First-principles data

Crystal  Symmetry  Theory  Energy of mixing from CuInS2 and CuInTe2 in the I-42d structure [meV/atom]
monoclinic Cu₂In₂TeS₃  No. 5  BEEF-vdW  26.71